First-principles data

Within r²SCAN, trigonal GaMn8Ti3 (P3m1) is found to have a unit-cell parameter a of 4.678 Å and a lattice constant c of 7.715 Å.